## amorphous Ga-Zn oxide (Ga:Zn = 1:1), H atom (neighbours Zn at 2.08 Å (which has 3 O); nearest O at 2.37 and 2.62 Å; H at 0.764 Å) at an O vacancy holding two H (charge +1; as H2; the missing O was bonded to 2 Ga and 2 Zn; nearest metals Ga at 1.9 Å, Zn at 2.4 Å, Zn at 3.0 Å, Zn at 3.0 Å and Ga at 3.1 Å)
LAK on r²SCAN geometries results
remark: not checked against measurements; a learned potential made the glass; this form is never the stable one in HSE06
A_iso(¹H): 58.7 MHz
smallest-magnitude principal value of the ¹H hyperfine tensor: 57.2 MHz
A_mid(¹H) (hyperfine principal value of intermediate magnitude): 57.8 MHz
principal ¹H hyperfine coupling constant of greatest magnitude: 61.1 MHz

## a-Si₃N₄ with 4.3 NH₂/nm² and 4.3 NH/nm², dimethylbis(methylcyclopentadienyl)hafnium adsorbed on a full inhibitor layer of acetylacetone (enol) (bound by Hacac + NH2* → C5H7O2* + NH3; 3.4 per nm²), less one molecule per cell,, simulation cell cross-section 1.16 nm²
optB88-vdW//r²SCAN+rVV10 results
remark: not checked against measurements; one patch of a glass that a learned potential made; the slab has a lower form
energy of molecular adsorption, with negative values meaning bound: -1.17 eV

## amorphous InGaZnO4 of low density (5.24 g/cm³), Zn atom (with a share of the trapped electrons; neighbours O at 1.91 and 2.03 Å; nearest metal Ga at 2.51 Å; 1.72 Å from the defect) at an O vacancy (charge 0; the missing O was bonded to 2 In, 1 Ga and 1 Zn; nearest metals Ga at 1.6 Å, Zn at 1.7 Å, In at 2.5 Å, In at 3.2 Å and Ga at 3.8 Å)
r²SCAN results
remark: not checked against measurements; a learned potential made the glass; with the core hole its sign may differ
initial-state Zn 1s core-level binding energy shift relative to the Zn average in the defect-free film: 0.76 eV
defect-induced initial-state shift in the Zn 1s binding energy of the same atom: 0.11 eV

## Si-terminated NbSi₂(101̄2) slab with Ru substituted at one Si site 0.4 Å below the surface
r²SCAN+rVV10 on rescaled rev-vdW-DF2 geometries results
remark: the same calculation in rev-vdW-DF2 missed its lab check on pure metals
substitution energy of Ru for Si relative to bulk Ru and bulk Si: 1.58 eV
solute segregation energy (zero at the corresponding site 4.1 Å deep, negative where this site is more stable): -0.38 eV

## reaction MoO2(acac)2* + H* → MoO2(acac)* + Hacac* on Mo(110) precovered with 9.1 H per nm², 1.75 nm² cell, Hacac: acetylacetone (enol), acac: acetylacetonate
rev-vdW-DF2 results
remark: the barrier may be too high, as the path starts above the reactants' lowest state; the barrier may be too low, as DFT didn't follow the whole path; a lower path may have been missed; DFT didn't follow the whole path
r(Mo···O) of the scissile bond in the transition structure: 2.27 Å
transition-state O–H distance for the bond being formed: 2.62 Å
TS imaginary mode frequency with a frozen slab (absolute value): 73 cm^-1
net Bader charge of the adsorbate at the transition state: -3.36 e
ZPE correction to the forward barrier: 0.01 eV

## non-crystalline In–Ga–Zn oxide with [In]:[Ga]:[Zn] = 1:1:4, O atom (neighbours Ga at 1.86 Å (which has 4 O), Zn at 1.94 Å (4 O), In at 2.21 Å (5 O); 2.61 Å from the defect) at an O vacancy (charge +2; the missing O was bonded to 2 In and 2 Zn; nearest metals Zn at 2.4 Å, In at 2.4 Å, In at 2.4 Å, Zn at 2.9 Å and Zn at 3.4 Å)
r²SCAN with half a core hole results
remark: such values missed their lab check; a learned potential made the glass
defect-induced shift of the same atom's O K-edge onset: -0.53 eV
O K-edge absorption centroid shift relative to the same atom without the defect: -0.33 eV

## monoclinic HfO₂ (P2₁/c), defect pair of Si incorporated on the Hf sublattice and Sn incorporated on the Hf sublattice (Si_{Hf}–Sn_{Hf}), charge 0, C1 symmetry, local vibrational mode: the 2nd highest of 3
r²SCAN results
remark: its lab check passed, but had no case like this; may lie within the host's longitudinal optical band
change in harmonic wavenumber when the defect's silicon-28 atom is replaced by silicon-30: -6.0 cm^-1

## a shorted capacitor of polar (Pca21) Hf0.5Zr0.5O2 (001) between Mo-ended MoN(0001) electrodes, 8 cation planes thick, ordered alloy, NiAs-type MoN strained to fit the film, abrupt single-domain model, polarization counted from cubic fluorite
r²SCAN+rVV10 results
remark: not checked against measurements; the electrode is strained by up to 8.1%
out-of-plane polarisation at the film centre normalised to the bulk value: 115 %

## non-crystalline In–Ga–Zn oxide with [In]:[Ga]:[Zn] = 4:1:1, O atom (of a hydroxyl; neighbours In at 2.22 Å (which has 6 O), In at 2.28 Å (5 O), In at 2.30 Å (5 O); H at 1.007 Å; 1.01 Å from the defect) at interstitial H (charge +1; as a hydroxyl; nearest metals In at 2.7 Å, Ga at 2.7 Å, In at 2.7 Å, In at 2.8 Å and In at 2.9 Å)
HSE06 ΔSCF on r²SCAN geometries results
remark: a learned potential made the glass; without the cell's charged background, about 0.2 eV higher per unit of positive charge
O 1s BE shift vs. mean O BE of the defect-free film: 1.87 eV

## amorphous Ga-Zn oxide (Ga:Zn = 1:5), O atom (bonded to 1 Ga and 2 Zn; 2.88 Å from the defect) at an O vacancy holding one H (charge -1; as H on metal; the missing O was bonded to 1 Ga and 3 Zn; nearest metals Zn at 1.4 Å, Zn at 1.9 Å, Zn at 2.0 Å, Ga at 2.3 Å and Zn at 3.3 Å)
r²SCAN results
remark: not checked against measurements; a learned potential made the glass; it may ionize in a larger cell; metals trap two of the electrons, and in HSE06 such forms are almost never as stable as charge +1; without the cell's charged background, about 0.2 eV higher per unit of positive charge; with the core hole its sign may differ
initial-state O 1s core-level binding energy shift relative to the O average in the defect-free film: -0.73 eV
defect-induced initial-state shift in the O 1s binding energy of the same atom: 0.13 eV

## initially bare TiN(100), after replacing 5.6 N per nm² by O, removal of one surface atom as Ti(g), 0.71 nm² cell
r²SCAN+rVV10 results
remark: not checked against measurements; an upper bound
removal energy at the easiest site found, with any ligands taken from the surface: 6.86 eV

## clean Cu(111), ordered monolayer of the thiol C12H10S (R-SH → RS* + ½ H2, R = biphenyl-4-yl), 4.55 molecules/nm², 2 per cell
r²SCAN+rVV10 on rev-vdW-DF2 geometries results
remark: not checked against measurements; without the metal adatoms that real thiolates bind
reaction energy per molecule relative to the uncoated surface and gas-phase molecules (negative = favorable): -1.92 eV

## diamond cubic Si (Fd-3m), Gd on Si's site, charge +1, Gd relaxed off the site, no free-carrier scattering, 1e20 defects/cm³, 300 K, relaxation-time approximation
HSE06 (partly with r²SCAN force constants) + T-matrix and Boltzmann transport results
remark: the same calculation in r2SCAN missed its lab check on dopants that give free carriers; from a small supercell, whose images affect the defect strongly
frequency at which the cumulative κL reaches 50% of its total: 1.5 THz
phonon mean free path at 50% cumulative thermal conductivity: 140 nm

## gaseous SiI(OMe)2⁻, singlet, anion of: iododimethoxosilicon
ωB97X-D3(BJ) results
internuclear separation R(Si–I): 2.812 Å
center-to-ligand d_min(Si–O): 1.681 Å
longest center-to-ligand Si–O distance: 1.706 Å
smallest ∠(I–Si–O): 94 deg
widest angle at silicon between Si–I and Si–O bonds: 98 deg
O–Si–O valence angle: 98 deg

## NaCl-type GaN with Sc substituting 16.7% of the cations, fully relaxed, single Ga₄₀Sc₈N₄₈ SQS
LDA results
remark: the same calculation in r2SCAN+rVV10 missed its lab check
ΔE relative to wurtzite: 563.1 meV per formula unit

## Al(CH₃)₃Br(a) → Al(CH₃)₂Br(a) + CH₃(a), Al₃Sc(111), Al/Sc termination
rev-vdW-DF2 results
remark: an earlier saddle may be higher
r(Al···C) of the scissile bond in the transition structure: 2.96 Å
TS imaginary mode frequency with a frozen slab (absolute value): 17 cm^-1
net Bader charge of the adsorbate at the transition state: -0.83 e
ZPE correction to the forward barrier: 0.01 eV

## gas-phase reaction AsH2(OtBu) → AsH2(OH) + Me2C=CH2
ωB97M-V//PBE0-D3(BJ) results
remark: not checked against measurements
heat of reaction at 298 K (ΔH, negative if exothermic): 62.8 kJ mol⁻¹
ΔG_rxn at 298 K and 1 bar: 12 kJ mol⁻¹
ΔG_rxn at 500 K and 1 bar: -23 kJ mol⁻¹
ΔG_rxn at 700 K and 1 bar: -58 kJ mol⁻¹

## alpha-Al₂O₃ (R3̄c), defect pair of Si incorporated on the Al sublattice and a vacancy on the Al sublattice (Si_{Al}–V_{Al}), charge 0, spin 1, about C1 symmetry, nucleus: O with 4 Al at 1.85 to 2.08 Å, 2.3 Å from the atom with the most spin, mean of 2 alike
PBEsol on HSE06 geometries results
isotropic ¹⁷O HFCC: -11.3 MHz
uniaxial hyperfine constant b of the oxygen-17 nucleus (A∥ = a + 2b): -12.0 MHz
¹⁷O quadrupolar coupling constant CQ: 3.26 MHz
spin density integrated over the atom's Voronoi cell: 0.147 electrons

## gas-phase reaction Mo(OiPr)5 → MoH(OiPr)4 + Me2CO
transition-state theory on ωB97M-V//PBE0-D3(BJ) results
remark: not checked against measurements; the saddle lies below the separated products
log10 of the HPL rate constant k∞ in s⁻¹ at 200 °C: -3.6
log10 of the HPL rate constant k∞ in s⁻¹ at 300 °C: -0.7
log10 of the HPL rate constant k∞ in s⁻¹ at 400 °C: 1.4

## gas-phase dissociative electron attachment e⁻ + EtPO3H2 → CH2P(O)(OH)2 + CH3⁻, parent molecule: ethylphosphonic acid
CCSD(T)//ωB97X-D3(BJ) results
remark: not checked against measurements
thermodynamic threshold (T = 0 K): 3.78 eV

## Al (Fm3̄m), strained along the (100) plane normal, no lateral cell relaxation
GGA-PBEsol results
remark: past the first instability in r2SCAN
Cauchy stress at 24% tensile strain: 12.4 GPa
Cauchy stress at 27% tensile strain: 12.8 GPa
Cauchy stress at 30% tensile strain: 13.1 GPa
Cauchy stress at 33% tensile strain: 13.2 GPa
Cauchy stress at 36% tensile strain: 13.2 GPa
Cauchy stress at 39% tensile strain: 13.1 GPa

## OH-terminated amorphous Ta₂O₅ (4.7 OH nm⁻²), bis(ethylcyclopentadienyl)ruthenium adsorbed on a full inhibitor layer of butylphosphonic acid (bound by BuPO3H2 + OH* → PC4H10O3* + H2O; 4.7 per nm²), less one molecule per cell,, simulation cell cross-section 1.27 nm²
transition-state theory on ωB97M-V//r²SCAN+rVV10 results
remark: not checked against measurements; one patch of a glass that a learned potential made; the reference layer relaxed to a lower form; the slab has a lower form; with estimated vibrations
Arrhenius activation energy of molecular desorption at 250 °C: 0.76 eV
log10 of the rate constant for non-dissociative desorption in s⁻¹ at 150 °C: 9.1
log10 of the rate constant for non-dissociative desorption in s⁻¹ at 250 °C: 10.9
log10 of the rate constant for non-dissociative desorption in s⁻¹ at 350 °C: 12.0

## gas-phase reaction SiMe3(NEt2) + H2O → SiMe2(NEt2)(OH) + CH4
ωB97M(2)//PBE0-D3(BJ) results
remark: not checked against measurements; the barrier from the reactants' complex may be much higher
HTS − ΣH(separated reactants) at 298 K, one step: 188.8 kJ mol⁻¹

## amorphous In-Zn mixed oxide with a molar In-to-Zn ratio of 1:3, Zn atom (bonded to 4 O; 2.29 Å from the defect) at interstitial H (charge +1; as a hydroxyl; nearest metals Zn at 2.3 Å, Zn at 2.4 Å, Zn at 2.5 Å, Zn at 2.6 Å and Zn at 2.7 Å)
r²SCAN results
remark: not checked against measurements; a learned potential made the glass; without the cell's charged background, about 0.2 eV higher per unit of positive charge; with the core hole its sign may differ
initial-state Zn 1s core-level binding energy shift relative to the Zn average in the defect-free film: 0.18 eV
defect-induced initial-state shift in the Zn 1s binding energy of the same atom: 0.35 eV